Computed values

Calculations on tris(dimethylamino)(methyl)silane adsorbed on a-SiO₂ slab with 4.1 surface OH per nm² (1.45 nm² cell, gas at 10 Pa) with transition-state theory on optB88-vdW//r2SCAN+rVV10 (remark: not checked against measurements; one patch of a glass that a learned potential made; the slab has a lower form) yield a log10 of the equilibrium site occupancy (fraction of sites) by the intact molecule at 250 °C, neglecting reactions of -3.0. Calculations on HfCl4 adsorbed on a full inhibitor layer of isopropanol (bound by iPrOH → C3H7O* + ½ H2; 3.8 per nm²), less one molecule per cell, on bare Ru(0001) (1.57 nm² cell, gas at 10 Pa) with transition-state theory on r2SCAN+rVV10 (remark: not checked against measurements; the inhibitors move aside, over an unknown barrier; with estimated vibrations) yield a log10 of the equilibrium site occupancy (fraction of sites) by the intact molecule at 250 °C, neglecting reactions of 0.0. Calculations on (cyclopentadienyl)tris(dimethylamido)zirconium adsorbed on amorphous Si3N4 with 4.3 NH2 and 4.3 NH per nm² (1.16 nm² cell, gas at 10 Pa) with transition-state theory on rev-vdW-DF2//r2SCAN+rVV10 (remark: not checked against measurements; one patch of a glass that a learned potential made; the slab has a lower form) yield a log10 of the equilibrium site occupancy (fraction of sites) by the intact molecule at 250 °C, neglecting reactions of -6.7. Calculations on trimethylaluminium adsorbed on a full inhibitor layer of aniline (bound by aniline → C6H6N* + ½ H2; 2.0 per nm²) on bare (110) face of tungsten (1.48 nm² cell, gas at 10 Pa) with transition-state theory on r2SCAN+rVV10 (remark: not checked against measurements; with estimated vibrations) yield a log10 of the equilibrium site occupancy (fraction of sites) by the intact molecule at 250 °C, neglecting reactions of -0.5. With transition-state theory on ωB97M-V//r2SCAN+rVV10, we obtain for MoO2Cl2 adsorbed on a full inhibitor layer of (diethylamino)trimethylsilane (bound by SiMe3(NEt2) + H* → SiC3H9* + C4H11N; 2.7 per nm²) on a-Al₂O₃ slab with 7.2 surface OH per nm² (1.11 nm² cell, gas at 10 Pa) (remark: not checked against measurements; one patch of a glass that a learned potential made; the slab has a lower form; with estimated vibrations) a log10 of the equilibrium site occupancy (fraction of sites) by the intact molecule at 400 °C, neglecting reactions of -9.6. Calculations on MoCl5 adsorbed on a full inhibitor layer of (dimethylamino)trimethylsilane (bound by SiMe3(NMe2) → SiC5H14N* + ½ H2; 2.0 per nm²), less one molecule per cell, on bare (110) face of molybdenum (1.54 nm² cell, gas at 10 Pa) with transition-state theory on rev-vdW-DF2//r2SCAN+rVV10 (remark: not checked against measurements; with estimated vibrations) yield a log10 of the equilibrium site occupancy (fraction of sites) by the intact molecule at 400 °C, neglecting reactions of 0.0. Calculations on (cyclopentadienyl)trimethoxohafnium adsorbed on a full inhibitor layer of bis(dimethylamino)dimethylsilane (bound by SiMe2(NMe2)2 + H* → SiC4H12N* + C2H7N; 1.7 per nm²) on a-HfO₂ slab with 6.7 surface OH per nm² (1.19 nm² cell, gas at 10 Pa) with transition-state theory on ωB97M-V//r2SCAN+rVV10 (remark: not checked against measurements; one patch of a glass that a learned potential made; with estimated vibrations) yield a log10 of the equilibrium site occupancy (fraction of sites) by the intact molecule at 250 °C, neglecting reactions of -6.2.